Calculated properties

bare Ir(111), intact adsorbed AsH3, coverage 0.98 per nm²
functional: r²SCAN on r²SCAN+rVV10 geometries
remark: at best metastable, as a reacted form is lower
work function with the adsorbate present: 4.67 eV